Calculated properties

With HSE06, we obtain for VMo6 [R-3m, #166] (remark: doubtful: it includes the strain energy of another functional's geometry) a formation energy per atom of -0.07 eV atom⁻¹.
Calculations on BiSb5Se9 [Cm] with PBEsol+D3(BJ) (remark: doubtful: it includes the strain energy of another functional's geometry) yield a formation energy per atom of -0.28 eV atom⁻¹.
With SCAN+rVV10, we obtain for La3PdGa3Ge2 [P-62m, #189] (remark: doubtful: it includes the strain energy of another functional's geometry) a formation energy per atom of -0.86 eV atom⁻¹.
Calculations on YSO [Cmce, #64] with LDA (remark: doubtful: it includes the strain energy of another functional's geometry) yield a formation energy per atom of -2.96 eV atom⁻¹.
With BEEF-vdW, we obtain for Ti2Al3Pt3 [Pmmn, #59] a formation energy per atom of -0.71 eV atom⁻¹.
Calculations on CeHg [Pm-3m] with HSE06 (remark: doubtful: it includes the strain energy of another functional's geometry) yield a formation energy per atom of -0.87 eV atom⁻¹.
With r2SCAN, we obtain for Ca3InO [Pm-3m, #221] a formation energy per atom of -1.57 eV atom⁻¹.
With r2SCAN+SOC, we obtain for Hf2TaGe6 [C222, #21] (remark: doubtful: it includes the strain energy of another functional's geometry) a formation energy per atom of -0.35 eV atom⁻¹.
With PET-MAD-S 1.6 (machine-learned potential), we obtain for Sr3In2Sn2 [Immm, #71] a formation energy per atom of -0.69 eV atom⁻¹.
Calculations on Rb2KAg3C6 [C2/m] with TM yield a formation energy per atom of 0.44 eV atom⁻¹.
With PBEsol, we obtain for PbSnS2 [Pmmn, #59] a formation energy per atom of -0.50 eV atom⁻¹.
With SevenNet-l3i5 (machine-learned potential), we obtain for FePdAl2 [P4/mmm, #123] a formation energy per atom of -0.67 eV atom⁻¹.
Calculations on Sc4CTeS [Imma] with PBEsol yield a formation energy per atom of -0.98 eV atom⁻¹.
With PBEsol, we obtain for BaPb4TeS4 [Imm2, #44] a formation energy per atom of -0.81 eV atom⁻¹.
With r2SCAN, we obtain for magnesium orthovanadate (Mg3V2O8) [Cmce, #64] a formation energy per atom of -2.84 eV atom⁻¹.
Calculations on Ba4SeTe3 [Cmmm] with PET-OMAD-S (machine-learned potential) yield a formation energy per atom of -1.81 eV atom⁻¹.
Calculations on V5Rh4Pd [P4/mmm, #123] with r2SCAN yield a formation energy per atom of -0.36 eV atom⁻¹.
Calculations on CaPt2Ga2 [I4/mmm, #139] with optB88-vdW (remark: doubtful: it includes the strain energy of another functional's geometry) yield a formation energy per atom of -0.83 eV atom⁻¹.
Calculations on copper zinc germanium selenide (Cu2ZnGeSe4) [I-4, #82] with r2SCAN yield a formation energy per atom of -0.44 eV atom⁻¹.
With PBEsol, we obtain for Hf5ZrZn2P2 [Cm, #8] a formation energy per atom of -0.62 eV atom⁻¹.
Calculations on In2HfCl2Br4 [C2/m, #12] with optB88-vdW (remark: doubtful: it includes the strain energy of another functional's geometry) yield a formation energy per atom of -1.57 eV atom⁻¹.
With r2SCAN+D3(BJ)-ATM, we obtain for MgCdZn2Te4 [R3m] (remark: doubtful: it includes the strain energy of another functional's geometry) a formation energy per atom of -0.64 eV atom⁻¹.
Calculations on TaMo5Mn2Ru4 [I4mm, #107] with MACE-MPA-0 (machine-learned potential) yield a formation energy per atom of 0.05 eV atom⁻¹.
Calculations on ZrTiNbN3 [I4mm] with PBEsol yield a formation energy per atom of -1.68 eV atom⁻¹.
With TM, we obtain for TiWP2 [P-3m1, #164] (remark: doubtful: it includes the strain energy of another functional's geometry) a formation energy per atom of -0.82 eV atom⁻¹.
With HSE06, we obtain for Ga2Se3S2 [Cm, #8] a formation energy per atom of -0.45 eV atom⁻¹.
Calculations on MgYSc2Zn4 [R-3m, #166] with r2SCAN yield a formation energy per atom of -0.33 eV atom⁻¹.
Calculations on Sc2TiRh3 [P4/mmm] with r2SCAN yield a formation energy per atom of -0.98 eV atom⁻¹.
Calculations on Zr2Nb3MoN6 [Amm2, #38] with PBEsol yield a formation energy per atom of -1.33 eV atom⁻¹.
With PBEsol, we obtain for Ru2Ni3Al3Si2 [Amm2] a formation energy per atom of -0.67 eV atom⁻¹.
Calculations on Rh5Pd [P4/mmm, #123] with vdW-DF (remark: doubtful: it includes the strain energy of another functional's geometry) yield a formation energy per atom of 0.08 eV atom⁻¹.
Calculations on HfPdSi2 [Pmc2_1, #26] with LDA (remark: doubtful: it includes the strain energy of another functional's geometry) yield a formation energy per atom of -0.53 eV atom⁻¹.